Crystal & Space group & Case & Theory & QTAIM charge of the Mn atom with the defect in the +2 charge state [e] & QTAIM charge of the Mn atom with the defect in the -1 charge state [e] & QTAIM charge of the Mn atom with the defect in the -2 charge state [e] \\
\hline
monoclinic arsenic selenide & P2$_1$/c & manganese in an interstitial position & r2SCAN+rVV10 & 1.17 & 0.88 & 0.91 \\